Calculated properties

crystal, space group, system, method, remark, result
BeZrIrAl, F-43m, -, MACE-MPA-0 (machine-learned potential), -, shear modulus (VRH average) 51.42 GPa; VRH-averaged elastic modulus E 140.9 GPa; elastic modulus C11 217.6 GPa; elastic modulus C12 161.7 GPa; elastic modulus C44 77.27 GPa; ν_VRH 0.370
AlB4Sb3As2, R3m, uniaxial strain ∥ [11-20]: +1.5%, MACE-MPA-0 (machine-learned potential), -, mean atomic volume 18.3 Å3/atom
K2MoF6, P-3m1, -, HSE, "doubtful: the cells may be in different spin or electronic states, so their differences needn't come from the stated change", maximum site-projected spin moment 1.734 μB
C8H4F2O2, C2/c, -, rVV10, -, E_f -0.38 eV atom⁻¹
CaPb2S3, P-3m1, using the CaSn2S3 cell parameters, OFR2, -, theoretical minimum direct energy gap 1.109 eV
Mn2RhAuSb2, P-4m2, -, PBEsol+SOC, -, magnetic moment per atom 1.34 μB per atom
Cd5MnPt6, Immm, -, r2SCAN+rVV10, -, density of electronic states g(E) within roughly 0.4 eV on either side of the Fermi level 0.256 states/eV per atom; near-EF spin polarization -2.70 %; maximum site-projected spin moment 4.281 μB
Ti3Re4Si, Pmmm, -, PET-OMat-S (machine-learned potential), -, mean atomic volume 14.7 Å3/atom
ZrTaTi2V2Ru2, P-4m2, -, PET-OMat-S (machine-learned potential), -, elastic modulus C44 51.47 GPa; largest normal-mode wavenumber at the simulation cell's Brillouin-zone center 240.4 cm^-1; ν_VRH 0.330; polycrystalline longitudinal sound velocity 5.075 km s⁻¹; polycrystalline transverse sound velocity 2.555 km s⁻¹; Debye characteristic temperature from elastic data 338.4 K
Mg8Ag6AlGa, I4/mmm, -, r²SCAN, -, mean atomic volume 18.2 Å3/atom
MgZnGa2Al2O8, Imm2, (001) in-plane biaxial strain of -1%, HSE, -, theoretical minimum direct energy gap 5.535 eV; optical transition energy (median) 13.67 eV; strain energy per atom 1.684 meV per atom; mean in-plane stress σ∥ (positive = tensile) -2.641 GPa
CsRbH2Cl4, I422, -, r²SCAN, -, theoretical minimum direct energy gap 6.086 eV